First-principles data

- rutile (TiO2): MACE-MPA-0 (machine-learned potential) single-crystal elastic constant C44 109.0 GPa, ν (Hill average) 0.278 [experiment: C44 123.9 GPa (rutile, single crystal), Poisson's ratio 0.28 (296 K, purity 99.6%, sample density 4.01 g/cm3)]
- Ir3 Sc2 Y1 (space group P4/mmm, no. 123): PET-OMat-S (machine-learned potential) single-crystal elastic constant C44 67.05 GPa, ν (Hill average) 0.319, isotropic aggregate VP 4.442 km s⁻¹, S-wave velocity of the polycrystalline material 2.291 km s⁻¹, ΘD (elastic) 291.8 K